First-principles data

We ran r2SCAN on MoNiIr2 (space group Pmmn) and found that its mean Bader basin volume (Mo) is 11.8 Å³, its mean Bader basin volume (Ni) is 10.2 Å³ and its mean Bader basin volume (Ir) is 16.2 Å³.